Computed values

formula, symmetry, functional, calculated Eg (direct) [eV]
Sr₂BiNbO₆, Pmm2, PW91, 2.050